DFT results

Formula, Symmetry, Case, Theory, Remark, Result
"methylated amorphous SiO2 as a model for SiOCH, with 2.8 Si–CH3 nm⁻² and 1.4 OH nm⁻²", -, "reaction MeSH → SMe* + H* (by S-H scission, opening one of the surface's Si-O bonds; MeSH = methanethiol), in-plane cell area 1.45 nm²", HSE06-D3(BJ)//r2SCAN+rVV10, r2SCAN+rVV10 missed its lab check on barriers; one patch of a glass that a learned potential made; the slab may have a lower form, "E_TS − E_IS, with the adsorbed state as initial state (IS) 1.45 eV; saddle-point energy relative to the isolated reactants 0.82 eV"
polar orthorhombic (Pca21) Hf0.5Zr0.5O2 with Ti on 6.25% of the cation sites, -, "clamped to the polar phase's (001) plane at -1% biaxial strain, in its own lowest orientation, one quasi-random Hf15Zr15Ti2O64 cell", LDA, not checked against measurements, total energy relative to the ferroelectric orthorhombic (Pca2_1) film 0.0 meV per formula unit
amorphous Al2O3 with 7.2 OH per nm², -, "reaction [C5H7O2]* + Ru(tmm)(CO)3 → [C5H7O2]Ru(tmm)(CO)2* + CO (Ru(tmm)(CO)3 = tricarbonyl(trimethylenemethane)ruthenium) at a full inhibitor layer of acetylacetone (enol) (bound by Hacac + OH* → C5H7O2* + H2O; 3.6 per nm²), 1.11 nm² cell, gas at 10 Pa", transition-state theory on rev-vdW-DF2//r2SCAN+rVV10, not checked against measurements; an unconfirmed saddle; one patch of a glass that a learned potential made; the slab has a lower form; with estimated vibrations, "lg(r_net / s⁻¹) per site, competing pathways excluded, T = 150 °C -17.5; lg(r_net / s⁻¹) per site, competing pathways excluded, T = 250 °C -14.5; lg(r_net / s⁻¹) per site, competing pathways excluded, T = 350 °C -12.4"
Ru(0001)/a-HfO2/Ru(0001), -, O atom (bonded to 4 Hf at 2.18 to 2.33 Å; 2.2 Å from the defect's centre; 4.6 Å into the amorphous HfO2 from the electrode's outer plane) at an O vacancy (3.3 Å into the amorphous HfO2 from the electrode's outer plane) in a stack, PBEsol ΔSCF on r2SCAN geometries, "atoms' shifts narrowly missed their lab check; one small model of the interface; the stack has a lower, rebuilt form; the oxide's binding energies are probably too high", Fermi-level-referenced O 1s binding energy (calibrated with one measured line) 531.17 eV
dissociative electron attachment to gas-phase MnBr(CO)5 yielding Mn(CO)5⁻ + Br, -, -, B2GP-PLYP-D3(BJ)//ωB97X-D3(BJ), not checked against measurements; the double hybrid and the other functionals disagree, 0 K thermochemical threshold energy -1.55 eV
Mg-substituted polar orthorhombic Hf0.5Zr0.5O2 with Mg on 3.12% of cation sites and 1.56% of the O sites vacant to compensate it, -, "(001)-oriented film at 0% epitaxial strain, biaxial, one Zr16Hf15MgO63 special quasirandom structure, uniform switching through the Pbcm phase, oxygen ions passing through the cation planes", r2SCAN, not checked against measurements, ferroelectric switching barrier 157.2 meV per formula unit; energy difference between the reversed and initial states at fixed dopant positions 0.6 meV per formula unit; spontaneous polarization P_s (half the switched charge along c) 67.5 μC cm⁻²
Cp adsorbed on Co/Si-terminated CoSi2(110), -, -, rev-vdW-DF2, -, net atoms-in-molecules (AIM) charge of the adsorbate -1.99 e; adsorption-induced work function change at a coverage of one adsorbate per 1.21 nm² -0.67 eV; upper end of the adsorbate's harmonic vibrational spectrum 3050 cm^-1
reaction of AlCl3 with SiH2Cl2 to form Al(SiHCl2)Cl2 and HCl in the gas phase, -, -, transition-state theory with Eckart tunneling on PBE0-D3(BJ)//ωB97X-D3(BJ), not checked against measurements, log10 of the high-pressure-limit rate constant (cm³ molecule⁻¹ s⁻¹) at 100 °C -33.8; log10 of the high-pressure-limit rate constant (cm³ molecule⁻¹ s⁻¹) at 200 °C -29.7; log10 of the high-pressure-limit rate constant (cm³ molecule⁻¹ s⁻¹) at 300 °C -27.0; log10 of the high-pressure-limit rate constant (cm³ molecule⁻¹ s⁻¹) at 400 °C -25.0
perovskite cell of 4 SrTiO3 units with 1 of its strontium atoms replaced by cadmium, -, "stress-free, space group Amm2, pseudocubic axes a ≤ b ≤ c, single domain at 0 K and fixed strain", LDA, "the same calculation in r2SCAN+rVV10 missed its lab check; functionals disagree over twofold along one direction; functionals disagree on how polar it is; the cell is polar, so this may be a frozen ferroelectric's response; omits the quantum motion that keeps real SrTiO3 non-polar", average static dielectric constant 399; static k-value in the a direction 433; static dielectric constant along b 126; static dielectric constant along c 640
reaction Ni(CH2CHCH2)(Cp)* + O* → Ni(cyclo[CCHCHCHCH])(CH2CHCH2)* + OH* on Ni(111), -, -, harmonic transition-state theory on optB88-vdW//rev-vdW-DF2, the same calculation in rev-vdW-DF2 missed its lab check on barriers, log10 of the reverse reaction rate per site in s⁻¹ at unit coverages and 300 °C -8.0
gas-phase dissociative ionization e⁻ + i-C3F7I → CF3CFI⁺ + CF3 + 2 e⁻, -, parent molecule: heptafluoro-2-iodopropane, r2SCAN-D4//ωB97X-D3(BJ), -, 0 K thermochemical threshold energy 11.98 eV
amorphous In-Ga-Zn oxide (In:Ga:Zn = 2:2:1), -, "O atom (neighbours Zn at 1.96 Å (which has 4 O), In at 2.04 Å (6 O), In at 2.23 Å (5 O); 2.63 Å from the defect) at interstitial H (charge -1; as H on metal; nearest metals In at 1.8 Å, In at 2.1 Å, Ga at 3.3 Å, Zn at 3.4 Å and In at 3.6 Å)", HSE06 ΔSCF on r2SCAN geometries, "not checked against measurements; a learned potential made the glass; usually not the lowest form at this charge; without the cell's charged background, about 0.2 eV higher per unit of positive charge", O 1s BE shift vs. mean O BE of the defect-free film -0.98 eV
an adatom of Ti on free-standing monolayer 1T-HfS2, -, -, HSE06, such values missed their lab check, (2+/+) defect level above the top of the valence band 1.10 eV; (2+/+) defect level below the bottom of the conduction band 1.08 eV; charge-state transition energy E(+2/+1) on the absolute vacuum scale -5.96 eV; (+/0) defect level above the top of the valence band 1.76 eV; (+/0) defect level below the bottom of the conduction band 0.42 eV; charge-state transition energy E(+1/0) on the absolute vacuum scale -5.29 eV
amorphous indium-zinc oxide (5:1 In:Zn), -, "O atom (bonded to 3 In and 1 Zn at 1.92 to 2.31 Å), defect-free, melt-quenched sample 2", r2SCAN with semicore states, such values missed their lab check; a learned potential made the glass, C_Q(¹⁷O) -2.38 MHz
gas-phase silylation Co(tmeda)Cl2 + Si2H6 → Co(tmeda)(SiH3)Cl + SiH3Cl, -, tmeda: tetramethylethylenediamine, ωB97M-V//ωB97X-D3(BJ), not checked against measurements, ΔH_rxn at 298 K 57.6 kJ mol⁻¹; ΔG of reaction at 100 °C and 1 bar 54.5 kJ mol⁻¹; ΔG of reaction at 200 °C and 1 bar 53.9 kJ mol⁻¹; ΔG of reaction at 300 °C and 1 bar 53.5 kJ mol⁻¹; ΔG of reaction at 400 °C and 1 bar 53.1 kJ mol⁻¹
VSi2, "P6222, hexagonal", "slip by 1/3[11-20] on (0001), slip between atomic layers separated by 2.11 Å", LDA on r2SCAN geometries, not checked against measurements, unstable SFE with out-of-plane relaxation only 2251 mJ/m²
H3PO4-assisted hydrolysis of the Si–N bond in the silicon oxynitride cluster model Si(OSiH3)(NH2)2-NHSiH3 in aqueous solution, -, "3 extra explicit H2O, [etchant] = 1 M, associative pathway", ωB97M-V/SMD//B3LYP-D4, "this method missed its lab check; no saddle was found, so a constrained structure stands in for it", "ΔG‡(TS1) vs. separated reactants (Si–O formation, 25 °C) 27.6 kJ mol⁻¹"
amorphous Ga2O3, -, "Ga atom (bonded to 5 O; to 4 O without the defect; 3.20 Å from the defect) at an O vacancy holding one H (charge +1; as H on metal; the missing O was bonded to 3 Ga; nearest metals Ga at 1.7 Å, Ga at 1.9 Å, Ga at 2.1 Å, Ga at 3.3 Å and Ga at 3.4 Å)", r2SCAN, "not checked against measurements; a learned potential made the glass; without the cell's charged background, about 0.2 eV higher per unit of positive charge; with the core hole its sign may differ", initial-state gallium 1s core-electron binding energy minus its mean value in the film without defects 0.15 eV; initial-state chemical shift of the Ga 1s XPS binding energy from the same atom's defect-free value -0.11 eV
O-deficient site (V_O) with added N close to the a-SiO2/a-InGaZnO4 interface, -, "in the amorphous SiO2, 0.3 Å away from interface 1", HISS, one site in one model; a nearby site is lower; a lower state of another sort isn't counted; the passivant doesn't stay bonded at the defect; includes a wider rearrangement of the stack; an unsure charge correction; its depth differs with its charge; not checked against measurements, "N binding energy with E_F at the valence band edge of a-InGaZnO4 (free-atom reference, positive = bound) 6.37 eV"
a free-standing (010) film of 4 cation layers cut from antipolar orthorhombic (Pbca) HfO2, -, "indexed on a 10.0 × 5.2 × 5.0 Å cell, bare", r2SCAN on r2SCAN+rVV10 geometries, not checked against measurements; it may have no barrier to the lower form; only metastable, specific surface energy (mean of both faces) 1.91 J/m2; energy difference E − E_m (m: bulk monoclinic P21/c phase) 794.5 meV per cation; absolute difference in E_vac between the top and bottom surfaces 0.00 eV
solid Sn(Me)Cl3, -, "molecular crystal, space group Pna21", r2SCAN-D4//rev-vdW-DF2, "the same calculation in rev-vdW-DF2 missed its lab check on differences between like compounds; melting and decomposition are ignored; this method overstates metal-organics' vapor pressures, on average over tenfold", base-10 logarithm of the vapor pressure in Pa at -25 °C 1.4; base-10 logarithm of the vapor pressure in Pa at 25 °C 3.6; base-10 logarithm of the vapor pressure in Pa at 75 °C 5.1; T_subl at p_sat = 1 Torr 263 K
gas-phase dissociative ionization e⁻ + Ru(cod)(CO) → Ru(CO)⁺ + cod + 2 e⁻, -, "cod: 1,5-cyclooctadiene", PBE0-D3(BJ)//ωB97X-D3(BJ), not checked against measurements, 0 K thermochemical threshold energy 10.31 eV
gas-phase TS for protolytic formation of Ta(OOH)Cl4 from TaCl5 and H2O2 with release of HCl, -, singlet-state reaction, ωB97X-D3(BJ), -, length of the developing hydrogen–chlorine bond 1.42 Å; Mayer bond order of the developing hydrogen–chlorine bond 0.68
amorphous InGaZnO4, -, "O atom (bonded to 1 In and 2 Ga at 1.82 to 2.16 Å), defect-free, melt-quenched sample 7", HSE06 on r2SCAN geometries, such values missed their lab check; a learned potential made the glass, C_Q(¹⁷O) 5.44 MHz
gaseous tBuF, -, name: tert-butyl fluoride, ωB97M-V//ωB97X-D3(BJ), -, energy of the relaxed cation relative to the cation at the neutral geometry -0.97 eV
the reaction Ti(CH3CH(CH3)O)4(g) + 3/2 [Al(N(CH3)2)3]2(g) → Al3Ti(s) + 4 CH3C(CH3)O(g) + 9 CH3NCH2(g) + 13/2 H2(g), -, -, r2SCAN+rVV10//rev-vdW-DF2, "this method missed its lab check, putting depositions too far uphill", electronic reaction energy ΔE_r 23.50 eV; reaction free energy at 200 °C with each gas at 1 bar 8.42 eV; reaction free energy at 300 °C with each gas at 1 bar 5.78 eV; reaction free energy at 400 °C with each gas at 1 bar 3.13 eV
bcc Mo(110) / 3 atomic planes of Ta-terminated rock-salt TaN(111) / hcp Ru(0001) junction, -, "bottom-up layer order, 10:9:12 surface meshes in the common cell, largest strain 2.5%, in-plane misorientation of close-packed rows 0° between layers 1 and 2 and 29° between layers 2 and 3", PBEsol, the same calculation in r2SCAN missed its lab check; an idealized interface, W_ad of the Mo(bottom)/TaN interface 6.02 J/m2; work of adhesion per unit area of the upper Ru to the TaN 5.97 J/m2
"Si–Si scission by F⁻(aq) at SiHF-Si in a Si(100) cluster model (edge site, H-terminated Si10 cage)", -, "3 extra explicit H2O, [etchant] = 1 M, associative pathway", PBE0-D3(BJ)/SMD//B3LYP-D4, "this method missed its lab check; the change with temperature is unreliable; B3LYP-D4 and ωB97M-V disagree, so the saddle may be misplaced", "log10 k (Eyring, per bond, k in s⁻¹, 80 °C, 1 M etchant) 2.2"
"Si0.5Ge0.5(001)-(2×1), clean surface", -, "reaction GeH4(g) → GeH3* + H* (dissociative adsorption) at the two atoms of one dimer (bare Si and bare Si), in-plane supercell area 2.46 nm²", transition-state theory on r2SCAN+rVV10, this method missed its lab check on barriers; one random arrangement of the alloy, log10 k_ads→TS (k in s⁻¹) at 800 °C 10.7; log10 k_ads→TS (k in s⁻¹) at 1000 °C 10.9
an isolated pair of neutral Cs and Ta atoms, -, "lowest electronic state found, spin-unrestricted", scalar-relativistic CCSD(T), "less sure, as one determinant describes the pair poorly; unlike r2SCAN's", number of excess majority-spin electrons at a distance of 2.2 Å 4
gas-phase reaction Pt(iPr-amd)2 + H2O → Pt(OH)(iPr-amd) + HiPr-amd, -, "iPr-amd: N,N'-diisopropylacetamidinato", transition-state theory on PBE0-D3(BJ), not checked against measurements; the saddle lies below the separated products; the barrier from the reactants' complex may be much higher, "log10(k′/s⁻¹), with k′ the pseudo-first-order rate constant at 100 Pa co-reactant and 200 °C -6.0; log10(k′/s⁻¹), with k′ the pseudo-first-order rate constant at 100 Pa co-reactant and 300 °C -4.6; log10(k′/s⁻¹), with k′ the pseudo-first-order rate constant at 100 Pa co-reactant and 400 °C -3.7"
the gas-phase dissociative ionization e⁻ + MoOClBr → MoOBr⁺ + Cl + 2 e⁻, -, -, ωB97M-V//ωB97X-D3(BJ), not checked against measurements, 0 K thermochemical threshold energy 12.58 eV